Computed values

1. In-Zn-O in the amorphous phase (In:Zn at. ratio 1:5), In atom (bonded to 5 O at 2.12 to 2.24 Å), defect-free quenched configuration #1: LAK on r2SCAN geometries (remark: such values missed their lab check, which had only other elements; a learned potential made the glass) quadrupole coupling C_Q of ¹¹⁵In -153 MHz
2. Σ77 (645)[11-2] symmetric tilt grain boundary in CsCl-type NiAl: r2SCAN (remark: not checked against measurements; a lower structure may exist; may depend on the cell's size) work of separation to the crystal's plain, relaxed faces 3.30 J/m²
3. interstitial N$_2$ molecule in 1:1:4 amorphous In-Ga-Zn oxide (ratio In:Ga:Zn), charge 0, as an N2 molecule, with N bonded to Zn at 2.44 Å, and N bonded to no metal: r2SCAN (remark: a learned potential made the glass) N-N bond length 1.097 Å, highest harmonic wavenumber of the defect's atoms, with the host held 2356 cm-1, mean Bader charge of that N -0.05 e
4. hexagonal GaN, pair made of B on the Ga site and H in an interstitial position, charge +1, Cs symmetry, local vibrational mode: the 2nd highest of 13: RPBE at r2SCAN's lattice harmonic wavenumber 958 cm-1
5. amorphous Si2N2O with 1.7 NH2, 3.4 OH and 3.4 NH per nm², surface Si atom (bonded to 3 O and N; 1.8 Å below the surface's top heavy atom): HSE06 ΔSCF on r2SCAN+rVV10 geometries (remark: its lab check passed, but had no case like this; one small patch, and a learned potential made the glass; the surface is metastable, as it has a lower form) core-level Si 2p3/2 binding energy (from the vacuum level, calibrated to one measured line) 107.33 eV, core-level Si 2p3/2 binding-energy shift (relative to the substrate's own line) 0.63 eV
6. amorphous In-Ga-Zn oxide (In:Ga:Zn = 3:1:2), In atom (bonded to 6 O; 3.66 Å from the defect) at an O vacancy holding one H (charge +1; as H on metal; the missing O was bonded to 1 In, 1 Ga and 2 Zn; nearest metals Zn at 2.0 Å, Zn at 2.0 Å, In at 2.5 Å, Ga at 2.9 Å and Ga at 3.2 Å): r2SCAN (remark: such values missed their lab check, which had only other elements; a learned potential made the glass) quadrupole coupling C_Q of ¹¹⁵In 281 MHz, field-gradient asymmetry η 0.44
7. process e⁻ + Hf(NH$_2$)$_4$ → Hf(NH$_2$)$_3$⁻ + NH$_2$ (DEA, gas phase): B2GP-PLYP-D3(BJ)//ωB97X-D3(BJ) (remark: not checked against measurements) thermochemical threshold energy at 0 K 4.28 eV
8. iridium (211) surface with adsorbed HCOO, 1.09 nm² surface supercell: RPBE//rev-vdW-DF2 mean formation energy per adsorbate (8.2 per nm², against H2O(g), CH4(g) and H2(g)) 2.43 eV, mean formation energy per adsorbate (9.1 per nm², against H2O(g), CH4(g) and H2(g)) 2.70 eV, mean formation energy per adsorbate (11.0 per nm², against H2O(g), CH4(g) and H2(g)) 3.03 eV
9. the aqueous cleavage of the Si-O bond of Si(C3H7)(OH)2-OSiH3 (a cluster model of a low-k film or a silane's monolayer) by F⁻, 3 further explicit waters, etchant at 1 mol/L, associative path: LC-ωPBE-D3(BJ)/SMD//B3LYP-D4 (remark: this method missed its lab check; the change with temperature is unreliable) log10 of the Eyring rate per bond in s⁻¹ (80 °C, 1 mol/L of etchant) -0.4
10. amorphous In-Ga-Zn oxide (In:Ga:Zn = 4:1:1), O atom (bonded to 2 In and 1 Ga; 2.99 Å from the defect) at an O vacancy (charge 0; the missing O was bonded to 4 In; nearest metals In at 1.7 Å, In at 1.9 Å, In at 2.4 Å, In at 2.7 Å and In at 3.5 Å): HSE06 on r2SCAN geometries (remark: such values missed their lab check; a learned potential made the glass) quadrupole coupling C_Q of ¹⁷O 4.85 MHz
11. the gas-phase dissociation AlCl(OEt)⁻ → AlCl + OEt⁻: ωB97M-V//ωB97X-D3(BJ) (remark: not checked against measurements) dissociation energy at 0 K 3.09 eV
12. gaseous WCl(OH)⁺, quartet, cation of: chloro(hydroxo)tungsten: ωB97X-D3(BJ) harmonic wavenumber (mode 1 of 6 in ascending order) 80 cm-1, harmonic wavenumber (mode 2 of 6 in ascending order) 476 cm-1, harmonic wavenumber (mode 3 of 6 in ascending order) 586 cm-1, harmonic wavenumber (mode 4 of 6 in ascending order) 598 cm-1, harmonic wavenumber (mode 5 of 6 in ascending order) 861 cm-1, harmonic wavenumber (mode 6 of 6 in ascending order) 3815 cm-1